{"compound": "Nb10SnPb", "space_group": "C2/m", "method": "WC", "remark": "doubtful: it includes the strain energy of another functional's geometry", "mixing energy relative to Nb5Sn and Nb5Pb in the Cmmm structure [meV per atom]": 0.598}